DFT results

[r²SCAN] cubic TaRbO3: bulk elastic modulus = 205 GPa
[r²SCAN] Ni2PtSi4 (R-3m): bulk elastic modulus = 181 GPa
[r²SCAN] tetragonal Li2KBN2 (I4/mmm, no. 139): bulk elastic modulus = 60 GPa
[r²SCAN] rhombohedral Cd3IrLa3 (R-3, no. 148): bulk elastic modulus = 45 GPa